{"formula": "CuZnSi2O6", "sg": "P3m1", "xc": "PBEsol", "total magnetic moment per atom [μB per atom]": 0.1}